Computed values

We ran ωB97M-V//r2SCAN+rVV10 on XeF2 adsorbed on α-cristobalite SiO2(101) with 4.9 Si-CH3 per nm² (coverage 0.61 per nm², reacted: split into XeCH3F (with CH3 from the surface, unbound) and F (on Si), 1 Xe-F bond opened) (remark: not checked against measurements; other products may be lower) and found that its ΔE<sub>ads</sub>, reactive, from the gas phase (exothermic < 0) is -2.13 eV.
When the aqueous cleavage of the Si-O bond of Si(OH)3-OAs(OH)2 (a cluster model of arsenic-doped oxide) by water (3 additional explicit water molecules, pure water, associative mechanism) is calculated with B3LYP-D4/C-PCM (remark: this method missed its lab check), the Gibbs free energy increase at 25 °C between the two points that define the ωB97M-V barrier is 78.5 kJ/mol.
When C2H4 adsorbed on bare Mo(110) (coverage 0.89 per nm², intact) is calculated with r2SCAN+rVV10 (remark: this method missed its lab check; at best metastable, as a reacted form is lower in r2SCAN+rVV10), the electronic adsorption energy ΔE<sub>ads</sub>, exothermic negative is -2.04 eV.
We ran PBE0-D3(BJ)//ωB97X-D3(BJ) on the gas-phase ion-pair formation e⁻ + Hf(OiPr)4 → Hf(OiPr)3⁺ + OiPr⁻ + e⁻ (remark: not checked against measurements) and found that its thermodynamic energy threshold E<sub>thr</sub> at 0 K is 9.04 eV.
We ran r2SCAN on r2SCAN+rVV10 geometries on a surface Al atom (bonded to 3 O, and to As of the adsorbate; 0.2 Å above the adsorbate-free surface's top heavy atom) beside intact adsorbed AsH3 on bare α-Al<sub>2</sub>O<sub>3</sub> (0001) substrate (0.73 nm⁻² coverage) and found that its ground-state q<sub>Bader</sub>(Al) is 2.44 e and its final-state partial charge on Al from Bader analysis, including the charge of the core hole is 2.79 e.
We ran DD-PBE0 on HSE06 geometries on a ruthenium substitutional on hafnium in m-HfO<sub>2</sub> (charge 0, spin 1, about C1 symmetry, nucleus: O with 3 Hf at 2.15 to 2.28 Å and 1 Ru at 2.19 Å, 2.19 Å from the atom with the most spin) and found that its isotropic ¹⁷O HFCC is -4.83 MHz, its anisotropic part b of the ¹⁷O hyperfine interaction (A∥ = a<sub>iso</sub> + 2b) is -2.05 MHz, its oxygen-17 quadrupole coupling constant (QCC) is -2.77 MHz and its Voronoi spin population of the atom is 0.025 electrons.
We ran ωB97M-V/SMD//B3LYP-D4 on H<sub>3</sub>PO<sub>4</sub>-mediated Si–O bond scission in the SiO<sub>2</sub> model cluster SiF<sub>3</sub>-OSi(OH)F<sub>2</sub> in water (1 M etchant, 3 more waters treated explicitly, associative channel) (remark: this method missed its lab check; the vibrations don't confirm a saddle) and found that its ΔG at 25 °C from the separated reactants to the first transition state (Si–O bond formation with hydrogen transfer) is 29.7 kJ/mol.
When an In atom (bonded to 4 O; 3.82 Å from the defect) at an O vacancy (charge +2; the missing O was bonded to 2 Ga and 1 Zn; nearest metals Ga at 2.1 Å, Zn at 2.4 Å, Zn at 3.1 Å, Ga at 3.2 Å and Zn at 3.5 Å) in amorphous In-Ga-Zn oxide (In:Ga:Zn = 1:1:2) is calculated with HSE06 on r2SCAN geometries (remark: such values missed their lab check, which had only other elements; a learned potential made the glass), the ¹¹⁵In NQCC (C_Q) is -153 MHz.
When an In atom (bonded to 6 O; to 5 O without the defect; 3.50 Å from the defect) at an O vacancy holding two H (charge +2; as one H on metal and a hydroxyl; the missing O was bonded to 2 Ga and 1 Zn; nearest metals Ga at 1.8 Å, Zn at 1.9 Å, Ga at 2.4 Å, In at 2.8 Å and Zn at 3.6 Å) in amorphous InGaZnO<sub>4</sub> quenched at 270 K/ps is calculated with r2SCAN meta-GGA (remark: such values missed their lab check, which had only other elements; a learned potential made the glass; includes a lasting rearrangement of the glass), the ¹¹⁵In NQCC (C_Q) is -278 MHz and the asymmetry parameter η of the electric field gradient tensor is 0.55.
We ran PBE0-D3(BJ) on r2SCAN+rVV10 geometries on the reaction Al-O + H2O → Al-OH + H-O of one molecule with one Al-O bond in a-MgAl<sub>2</sub>O<sub>4</sub> (at one 1.84 Å bond between the attacked Al (bonded to 5 O) and the leaving O (bonded to 2 Al and 1 Mg, at 94° and 141° to the bond), selected for its low transition state) (remark: barely checked against measurements; a learned potential made the glass; other bonds change too; probably about 0.2 eV too low, to judge by coupled cluster on molecules; the search is unsure in glasses with a metal; leaves out any barrier to the bond's final parting) and found that its E<sub>TS</sub> (vs. free gas + empty glass) is -0.08 eV.
We ran r2SCAN+rVV10 on B<sub>2</sub>H<sub>6</sub>/TiN(100), clean surface (0.86 intact molecules per nm²) and found that its net Bader charge of the adsorbate is -0.14 e and its adsorption-induced work function change is 0.00 eV.
We ran PBE0-D3(BJ)/SMD//B3LYP-D4 on F⁻-induced Si–C bond scission in Si(CH<sub>3</sub>)<sub>2</sub>(OH)–CH<sub>3</sub> (low-k SiCOH cluster model) in aqueous solution (adduct-free direct pathway, 1 M etchant, 3 added explicit waters) (remark: this method missed its lab check; the change with temperature is unreliable) and found that its log10 of the pseudo-first-order Eyring rate constant per bond in s⁻¹ at 80 °C and 1 mol/L etchant is -14.2.
We ran r2SCAN+rVV10 on Ce-substituted Pbca ZrO<sub>2</sub> (antipolar orthorhombic), Ce/(all cations) = 6.25% (in-plane cell vectors of the polar phase's (111) plane scaled by -2% biaxial strain, own orientation of lowest energy, one special quasi-random Zr<sub>30</sub>Ce<sub>2</sub>O<sub>64</sub> cell) (remark: not checked against measurements) and found that its energy relative to the polar orthorhombic Pca2_1 film is -12.1 meV per formula unit.
We ran r2SCAN-D4//PBE0-D3(BJ) on the gas-phase reaction GaCl2(StBu) → GaCl2(SH) + Me2C=CH2 (remark: not checked against measurements) and found that its ΔH<sub>rxn</sub> at 298 K is 77.3 kJ/mol.
We ran transition-state theory on HSE06-D3(BJ)//r2SCAN+rVV10 on H2O adsorbed on a full inhibitor layer of acetic acid (bound by AcOH + OH* → C2H3O2* + H2O; 3.4 per nm²) on amorphous WO3 with 4.1 OH per nm² (a model of tungsten's native oxide) (1.46 nm² cell) (remark: r2SCAN+rVV10 missed its lab check on layers' densities and losses; one patch of a glass that a learned potential made) and found that its activation energy for molecular desorption from the Arrhenius equation at 250 °C is 0.79 eV, its log10 of the first-order rate constant for molecular desorption in s⁻¹ at 150 °C is 7.3, its log10 of the first-order rate constant for molecular desorption in s⁻¹ at 250 °C is 9.1, its log10 of the first-order rate constant for molecular desorption in s⁻¹ at 350 °C is 10.4 and its log10 of the first-order rate constant for molecular desorption in s⁻¹ at 450 °C is 11.2.
When the gas-phase protolysis WH2Cp2 + HCOOH → WH(HCOO)Cp2 + H2 is calculated with transition-state theory with Eckart tunneling on PW6B95-D3(BJ)//ωB97X-D3(BJ) (remark: the same calculation in ωB97M-V missed its lab check on rates), the base-10 logarithm of the limiting high-pressure rate constant k<sub>∞</sub> in cm³ molecule⁻¹ s⁻¹ at 100 °C is -33.9, the base-10 logarithm of the limiting high-pressure rate constant k<sub>∞</sub> in cm³ molecule⁻¹ s⁻¹ at 200 °C is -29.7, the base-10 logarithm of the limiting high-pressure rate constant k<sub>∞</sub> in cm³ molecule⁻¹ s⁻¹ at 300 °C is -26.9 and the base-10 logarithm of the limiting high-pressure rate constant k<sub>∞</sub> in cm³ molecule⁻¹ s⁻¹ at 400 °C is -24.9.